[rev-vdW-DF2//r²SCAN+rVV10] H₂S/h-BN (freestanding monolayer), coverage 0.74 per nm², intact (remark: not checked against measurements): E_ads (negative for stable adsorption) = -0.17 eV
[RPA@PBEsol//r²SCAN+rVV10] AlMe3 adsorbed on bare Si(111), with adatoms and rest atoms (2×2), coverage 0.65 per nm², intact (remark: not checked against measurements; counts from the monomer, though the vapour can be largely dimers; at best metastable, as a reacted form is lower in r2SCAN+rVV10): E_ads (negative for stable adsorption) = -0.91 eV
[r²SCAN+rVV10] tBuOH adsorbed on α-cristobalite SiO2(101) with 4.9 single silanols per nm², coverage 0.61 per nm², intact (remark: this method missed its lab check): E_ads (negative for stable adsorption) = -0.97 eV
[r²SCAN+rVV10] CF₂ on fluorinated cubic bixbyite In₂O₃(111) with F_br at 3.4 nm⁻², coverage 0.56 per nm², intact (remark: not checked against measurements; electrons probably enter the slab's conduction band, so it's sensitive to the cell and method; at best metastable, as a reacted form is lower in r2SCAN+rVV10; a bond of the surface opens): E_ads (negative for stable adsorption) = -2.65 eV
[RPBE-D3//r²SCAN+rVV10] BF₃ on Si₀.₅Ge₀.₅(100)-(2×1):Cl, one Cl on every dimer atom, coverage 0.82 per nm², intact (remark: not checked against measurements; one random arrangement of the alloy): E_ads (negative for stable adsorption) = -0.11 eV
[rev-vdW-DF2//r²SCAN+rVV10] HNMe2 adsorbed on amorphous Si3N4 with 4.3 NH2 and 4.3 NH per nm², coverage 0.86 per nm², intact (remark: not checked against measurements; one small patch, and a learned potential made the glass; the surface is metastable, as it has a lower form): E_ads (negative for stable adsorption) = -0.73 eV
[RPBE-D3//r²SCAN+rVV10] HNMe2 adsorbed on hydroxylated α-Al2O3(0001), with 15.3 bridging OH per nm², coverage 0.73 per nm², intact (remark: not checked against measurements): E_ads (negative for stable adsorption) = -0.63 eV
[optB88-vdW//rev-vdW-DF2] SiBrCl3 adsorbed on Si-terminated ZrSi2(021) (axes c < a < b) (remark: the same calculation in rev-vdW-DF2 missed its lab check): adsorption energy (negative values indicate binding) = -0.51 eV, formation energy relative to HCl(g), SiH₄(g), HBr(g) and H₂(g) = -3.72 eV
[optB88-vdW//rev-vdW-DF2] HF adsorbed on the Pt (111) facet (remark: the same calculation in rev-vdW-DF2 missed its lab check): adsorption energy (negative values indicate binding) = -0.19 eV
[r²SCAN+rVV10] BMe3 adsorbed on bare RuAl(110), coverage 1.00 per nm², intact (remark: this method missed its lab check): E_ads (negative for stable adsorption) = -1.23 eV
[rev-vdW-DF2//r²SCAN+rVV10] CoCp2 adsorbed on bare AlN(10-10), coverage 1.08 per nm², intact (remark: not checked against measurements; partly dissociated, with a bond stretched by over 18%; a dense layer's value rather than a lone molecule's; at best metastable, as a reacted form is lower in r2SCAN+rVV10): E_ads (negative for stable adsorption) = -1.04 eV
[r²SCAN+rVV10] hydroxylated anatase TiO₂(001) (4.7 terminal OH per nm²) with adsorbed CF₃COOH, coverage 0.78 per nm², intact (remark: not checked against measurements; the real surface's reconstruction is left out): E_ads (negative for stable adsorption) = -0.97 eV
[RPA+rSE@PBEsol//r²SCAN+rVV10] AlCl3 adsorbed on 4H-SiC(0001), with one H on each top Si atom, coverage 1.02 per nm², intact (remark: not checked against measurements; counts from the monomer, though the vapour can be largely dimers): E_ads (negative for stable adsorption) = -0.42 eV
[HSE06-D3//r²SCAN+rVV10] trimethylindium adsorbed on clean InP(110), coverage 0.68 per nm², intact (remark: the same calculation in r2SCAN+rVV10 missed its lab check; partly dissociated, with a bond stretched by over 18%; at best metastable, as a reacted form is lower in r2SCAN+rVV10): E_ads (negative for stable adsorption) = -1.62 eV
[rev-vdW-DF2] SiBr2Cl2 adsorbed on Si-terminated NbSi2(10-12) (remark: this method missed its lab check): adsorption energy (negative values indicate binding) = -0.47 eV, formation energy relative to HCl(g), SiH₄(g), HBr(g) and H₂(g) = -3.53 eV
[rev-vdW-DF2] ethanol vapor adsorbed on unpassivated Pd(111), coverage 0.95 per nm², intact (remark: the same calculation in r2SCAN+rVV10 missed its lab check): E_ads (negative for stable adsorption) = -0.65 eV
[rev-vdW-DF2] SiMe2Cl2 adsorbed on bare NiSi(010), in the setting Pnma, whose b is the shortest axis, coverage 0.89 per nm², intact (remark: not checked against measurements; may include a relaxation of the slab itself; the thin slab distorts; the surface is metastable, as it has a lower form; at best metastable, as a reacted form is lower in r2SCAN+rVV10): E_ads (negative for stable adsorption) = -0.57 eV
[r²SCAN+rVV10] dimethylaluminium chloride adsorbed on Ge(100)-(2×1) terminated by one H on each dimer atom, coverage 0.78 per nm², intact (remark: not checked against measurements; counts from the monomer, though the vapour can be largely dimers): E_ads (negative for stable adsorption) = -0.68 eV
[r²SCAN+rVV10//rev-vdW-DF2] Al(C₂H₅)₃ adsorbed on the CH₂CHCH₂-precovered (2.1 nm⁻²), Al/Ni-terminated NiAl(110) surface, 0.94 nm² cell (remark: the same calculation in rev-vdW-DF2 missed its lab check on clean surfaces): adsorption energy (negative values indicate binding) = -1.18 eV, shift in adsorption energy vs. the clean surface (positive if weaker) = 0.20 eV
[optB88-vdW//rev-vdW-DF2] SiCl3N(C(CH3)(NCH(CH3)2))(CH(CH3)2) adsorbed on Si-terminated CoSi2(111) (remark: the same calculation in rev-vdW-DF2 missed its lab check; a lower, chelated state may have been missed): adsorption energy (negative values indicate binding) = -0.61 eV, E_form relative to CH₄, NH₃, SiH₄, HCl and H₂ gases = 2.92 eV
[HSE06-D3//r²SCAN+rVV10] atomic N adsorbed on bare In0.5Ga0.5As(110), coverage 0.69 per nm² (remark: the same calculation in r2SCAN+rVV10 missed its lab check; the alloy is an ordered stand-in; a bond of the surface opens): E_ads (negative for stable adsorption) = -2.97 eV, adsorption energy per half N₂ molecule consumed, free N₂ as reference = 1.93 eV
[ωB97M-V//r²SCAN+rVV10] NMe3 adsorbed on amorphous HfO2 with 6.7 OH per nm², coverage 0.84 per nm², intact (remark: not checked against measurements; one small patch, and a learned potential made the glass): E_ads (negative for stable adsorption) = -1.31 eV
[r²SCAN+rVV10] trimethyl(pyrrolidino)silane adsorbed on bare W(110), coverage 0.88 per nm², intact (remark: this method missed its lab check): E_ads (negative for stable adsorption) = -1.39 eV
[r²SCAN+rVV10//rev-vdW-DF2] SiH3N(CH3)2 adsorbed on Mo(110) (remark: the same calculation in rev-vdW-DF2 missed its lab check; some starts fell apart, so it may be short-lived): adsorption energy (negative values indicate binding) = -3.34 eV, formation energy relative to CH₄(g), NH₃(g), SiH₄(g) and H₂(g) = -1.49 eV
[optB88-vdW//rev-vdW-DF2] SiH₂I₂ adsorbate on a tetragonal MoSi₂(112) slab with Si termination and a pre-existing O adlayer of 12.1 atoms nm⁻², 1.24 nm² cell (remark: the same calculation in rev-vdW-DF2 missed its lab check on clean surfaces; the surface itself rearranges; the layer has a lower arrangement that the search missed; may include a further rebuilding of the surface): adsorption energy (negative values indicate binding) = -0.88 eV
[r²SCAN+rVV10] adsorbed WCl₅ on the hydroxylated (1̄11) surface of monoclinic ZrO₂, with 4.5 bridging OH groups per nm², coverage 0.75 per nm², intact (remark: not checked against measurements; a bond of the surface opens): E_ads (negative for stable adsorption) = -3.38 eV
[r²SCAN+rVV10//rev-vdW-DF2] Si2H6 adsorbed on Si-terminated tetragonal WSi2(112) (remark: the same calculation in rev-vdW-DF2 missed its lab check): adsorption energy (negative values indicate binding) = -0.38 eV, formation energy with SiH₄(g) and H₂(g) as reference states = -0.26 eV
[RPBE//rev-vdW-DF2] Cl adatom on Rh(111) precovered with 4.0 Cl atoms per nm², 1.01 nm² cell (remark: the same calculation in rev-vdW-DF2 missed its lab check on clean surfaces): adsorption energy (negative values indicate binding) = -2.56 eV, shift in adsorption energy vs. the clean surface (positive if weaker) = 0.39 eV
[rev-vdW-DF2] Ir(EtCp)(chd) adsorbed on Ir(111) precovered with 5.0 O per nm², 1.61 nm² cell, chd: 1,3-cyclohexadiene (remark: this method missed its lab check on clean surfaces; an adsorbed state may be short-lived): adsorption energy (negative values indicate binding) = -1.31 eV, shift in adsorption energy vs. the clean surface (positive if weaker) = -0.03 eV
[r²SCAN+rVV10] TaCl₅ adsorption complex on fully NH-terminated TiN(111), the NH sitting in the following N layer positions, coverage 1.08 per nm², intact (remark: not checked against measurements; an idealized termination): E_ads (negative for stable adsorption) = -1.05 eV
[RPA+rSE@PBEsol//r²SCAN+rVV10] AlCl₃ on bare La₂O₃(0001) in its hexagonal polymorph, coverage 0.83 per nm², intact (remark: not checked against measurements; counts from the monomer, though the vapour can be largely dimers): E_ads (negative for stable adsorption) = -3.34 eV
[r²SCAN+rVV10//rev-vdW-DF2] C₂H₄ adsorbed on Ru(0001) with a precoverage of 9.8 CH nm⁻², 1.02 nm² cell (remark: the same calculation in rev-vdW-DF2 missed its lab check on clean surfaces): adsorption energy (negative values indicate binding) = -1.32 eV, shift in adsorption energy vs. the clean surface (positive if weaker) = 0.40 eV